First-principles data

When scandium-doped AlN, rocksalt phase, doping level 33.3% of cation sites (zero external stress, random alloy modelled by one Al32Sc16N48 SQS) is calculated with DFT (LDA) (remark: the same calculation in r2SCAN+rVV10 missed its lab check), the energy relative to the wurtzite-type (B4) structure is -44.8 meV per formula unit.
When HfCl4 adsorbed on a full inhibitor layer of trimethoxy(phenyl)silane (bound by SiPh(OMe)3 + H* → SiC8H11O2* + CH4O; 2.1 per nm²) on amorphous SiO2 with 4.1 OH/nm² (1.45 nm² supercell, gas pressure 10 Pa) is calculated with transition-state theory on optB88-vdW//r2SCAN+rVV10 (remark: not checked against measurements; one patch of a glass that a learned potential made; the slab has a lower form; with estimated vibrations), the log10 of the equilibrium site occupancy (fraction of sites) by the intact molecule at 250 °C, neglecting reactions is -1.3.
We ran r2SCAN+rVV10 on a Cl atom (bonded to 3 Mo of the surface) of the adsorbed product of the step TiCl4 → TiCl3* + Cl* on Mo(110) with one threefold-site O atom per two top-layer Mo atoms (2×1 periodicity) (coverage 0.89 × 10¹⁴ cm⁻²) (remark: the product may have lower forms) and found that its shortest adsorbate–surface Cl–Mo distance is 2.50 Å, its largest Cl(adsorbate)–Mo(surface) bond distance is 2.59 Å and its height h above the top non-H atom of the adsorbate-free slab is 0.8 Å.
We ran RPBE//rev-vdW-DF2 on SiH3CH3* decomposition to CH3* + SiH3* on an Si-terminated IrSi(011) slab with axes labelled so that b < a < c (remark: it probably has a faster way to split; further bonds break past the saddle) and found that its ETS relative to the gas-phase reactant is 1.89 eV.
When Al-site W (W_Al) in wurtzite aluminum nitride (P63mc) (charge +3, atom: Al with 4 N at 1.86 to 2.02 Å, 3.2 Å from the defect) is calculated with r2SCAN ΔSCF (remark: such values missed their lab check, which had only other elements), the Al 2p binding energy shift with respect to the pristine bulk is 1.68 eV, the initial-state Al 2p binding-energy shift with respect to the pristine crystal is 1.71 eV and the final-state relaxation contribution to the Al 2p BE shift from the perfect-lattice value is -0.03 eV.
When wurtzite GaN alloyed with Lu at 8.33% of the cation sites ((0001) film, +1% biaxial strain, one Ga44Lu4N48 SQS, single-domain) is calculated with DFT-PBEsol (remark: not checked against measurements), the e33 piezoelectric coefficient is 1.17 C/m², the e31 piezoelectric coefficient is -0.39 C/m², the e15 piezoelectric coefficient is -0.23 C/m² and the effective thin-film piezoelectric coefficient e31,f is -0.77 C/m².
We ran r2SCAN+rVV10 on h-BN-like GaN with 4.17% Sb substitution on the cation sublattice, layers constrained to be planar (zero external stress, random alloy modelled by one Ga46Sb2N48 SQS) and found that its effective coordination number of gallium is 3.3, its mean interatomic distance from Ga to its bonded neighbors is 1.918 Å, its effective coordination number of antimony is 3.5, its mean interatomic distance from Sb to its bonded neighbors is 2.121 Å, its effective coordination number of nitrogen is 3.3 and its mean interatomic distance from N to its bonded neighbors is 1.923 Å.
When the reaction O(surface) + 2 HF(g) → 2 F(surface) + H2O(g) on rearranged configuration of clean monoclinic HfO2(001) after F-for-O substitution (2.8 O nm⁻², 2 F per O) (A = 1.05 nm² per surface cell) is calculated with r2SCAN+rVV10 (remark: not checked against measurements), the mean differential reaction energy over the range from zero to this coverage is -2.89 eV and the interval-averaged reaction energy (coverage from 0.9/nm² to the current coverage) is -2.77 eV.